First-principles data

| formula | space group | system | theory | remark | result |
|---|---|---|---|---|---|
| InPS₄ | No. 82 | external pressure of 4 GPa | GGA-PBE | - | hole mass (harmonic mean over directions) 0.780 m_e |
| cubic perovskite ZrBaO₃ | - | [001]–[110] shear strain: +2.25% | LAK | doubtful | hole mass (harmonic mean over directions) 1.319 m_e |
| InAlS3 | Cm | - | r2SCAN+D4 | - | hole mass (harmonic mean over directions) 0.768 m_e |
| high quartz (SiO₂) | - | +3% (0001) biaxial strain, out-of-plane dimension fixed | optB88-vdW | doubtful | hole mass (harmonic mean over directions) 2.622 m_e |
| Ga₄MgCdO₈ | No. 216 | -1% equibiaxial strain in (001) | GGA-PBEsol | doubtful | hole mass (harmonic mean over directions) 1.059 m_e |
| MgLi₆F₈ | No. 225 | +1% equibiaxial strain in (110) | GGA-PBEsol | doubtful | hole mass (harmonic mean over directions) 3.258 m_e |
| Ge₂SiN₄ | No. 9 | -1.5% equibiaxial strain in (100) | LDA | doubtful | hole mass (harmonic mean over directions) 1.216 m_e |
| GeSi₃ | No. 25 | external pressure of 1 GPa | LDA | - | hole mass (harmonic mean over directions) 0.183 m_e |
| RbKSeBr₆ | No. 129 | - | GGA-PBE | doubtful | hole mass (harmonic mean over directions) 1.235 m_e |
| AlInN₂ | No. 115 | - | GGA-PBEsol | - | hole mass (harmonic mean over directions) 0.333 m_e; shear modulus (Hill average) 78.79 GPa; Young's modulus (Hill average) 204.2 GPa; elastic constant C11 303.8 GPa; elastic constant C12 61.06 GPa |
| Ba2ZrTiO6 | P4/mmm | at 16 GPa | GGA-PBE | doubtful | hole mass (harmonic mean over directions) 1.256 m_e |
| TaSbO5 | I4mm | - | GGA-PBEsol | doubtful | hole mass (harmonic mean over directions) 1.463 m_e |
| MgCd2Zn3Se6 | P31m | +1.2% uniaxial strain along [1-100] | PBE+U | - | hole mass (harmonic mean over directions) 0.361 m_e |
| Zr₂CaPbO₆ | No. 65 | - | WC | - | hole mass (harmonic mean over directions) 0.519 m_e |
| SrPbTi2O6 | P4/mmm | -2.4% biaxial strain in the (001) plane | r²SCAN | doubtful | hole mass (harmonic mean over directions) 0.745 m_e |
| Cd₂OFCl | No. 67 | - | GGA-PBE | doubtful | hole mass (harmonic mean over directions) 0.696 m_e |